DFT results

[r²SCAN+rVV10] layered hexagonal (held flat) AlN with Mg on 8.33% of the cation sites and Hf on 8.33% of the cation sites, clamped to the wurtzite phase's (0001) plane at +1% biaxial strain, one quasi-random Al40Mg4Hf4N48 cell: effective coordination number of aluminum = 3.7, mean Al bond length = 1.861 Å, effective coordination number of magnesium = 4.3, mean Mg bond length = 2.009 Å, effective coordination number of hafnium = 4.4, mean Hf bond length = 2.026 Å
[r²SCAN+rVV10] zinc blende AlN with Be on 4.17% of the cation sites and Zr on 4.17% of the cation sites, stress-free, one quasi-random Al44Be2Zr2N48 cell: effective coordination number of aluminum = 4.0, mean Al bond length = 1.892 Å, effective coordination number of zirconium = 4.0, mean Zr bond length = 2.042 Å, effective coordination number of beryllium = 3.9, mean Be bond length = 1.836 Å
[r²SCAN+rVV10] HfO2 in the orthorhombic Pbcn structure with 6.25% Al and 6.25% Nb substitution on the cation sublattice, epitaxial constraint: polar phase (001), biaxial strain 0%, orientation of lowest energy for this phase, 1 SQS, Hf28Al2Nb2O64: effective coordination number of aluminum = 5.8, mean Al bond length = 1.966 Å, effective coordination number of hafnium = 5.8, mean Hf bond length = 2.091 Å, effective coordination number of niobium = 5.6, mean Nb bond length = 1.990 Å
[r²SCAN+rVV10] zinc blende AlN co-doped with 4.17% In and 4.17% Lu on the cation sites, zero external stress, random alloy modelled by one Al44In2Lu2N48 SQS: effective coordination number of aluminum = 4.0, mean Al bond length = 1.897 Å, effective coordination number of lutetium = 4.0, mean Lu bond length = 2.132 Å, effective coordination number of indium = 4.0, mean In bond length = 2.110 Å
[r²SCAN+rVV10] HfO2 + 6.25 at.% Al + 6.25 at.% V (cation basis), orthorhombic Pbca, antipolar, zero external stress, random alloy modelled by one Hf28Al2V2O64 SQS: effective coordination number of aluminum = 5.5, mean Al bond length = 1.964 Å, effective coordination number of hafnium = 6.8, mean Hf bond length = 2.127 Å, effective coordination number of vanadium = 5.3, mean V bond length = 1.910 Å